Crystal & System & Method & Remark & Lower limit of log_10[R$_{uptake}$(W(110))/R$_{uptake}$(Si$_3$N$_4$)] at 150 °C & Lower limit of log_10[R$_{uptake}$(W(110))/R$_{uptake}$(Si$_3$N$_4$)] at 250 °C & Lower limit of log_10[R$_{uptake}$(W(110))/R$_{uptake}$(Si$_3$N$_4$)] at 350 °C & Upper limit of the log10 uptake-rate ratio W(110)/Si$_3$N$_4$ at 150 °C & Upper limit of the log10 uptake-rate ratio W(110)/Si$_3$N$_4$ at 250 °C & Upper limit of the log10 uptake-rate ratio W(110)/Si$_3$N$_4$ at 350 °C \\
\hline
uncovered W(110) vs. NH$_2$/NH-terminated amorphous Si$_3$N$_4$ (4.3 and 4.3 per nm² respectively) & initial uptake of HfI4 after the inhibitor acetic acid (100 Pa; a layer with a one-molecule gap in each cell wherever it stays), precursor pressure of 10 Pa & transition-state theory on r²SCAN+rVV10 (no better than guessing on published processes) & this method missed its lab check on sticking probabilities; first steps on ideal surfaces, not a film's selectivity; one patch of a glass that a learned potential made; the limits are for a further step that takes 1 s or no time; the slab has a lower form; this approach missed its lab check on selectivity; uptake on Si3N4 is rough; uptake on W(110) is rough & -29.7 & -27.5 & -26.0 & -18.4 & -12.2 & -10.2 \\